Calculated properties

When monoclinic Ni4TiZrHfAs2P2 [Pm, no. 6] is calculated with DFT-PBEsol, the alloy formation enthalpy from the Pm parent compounds HfZrTiNi4As4 and HfZrTiNi4P4 is -15.88 meV per atom. We ran hybrid DFT (HSE06) on monoclinic Ni4TiZrHfAs3P [Pm, no. 6] (remark: doubtful: it includes the strain energy of another functional's geometry) and found that its alloy formation enthalpy from the Pm parent compounds HfZrTiNi4As4 and HfZrTiNi4P4 is 4.130 meV per atom.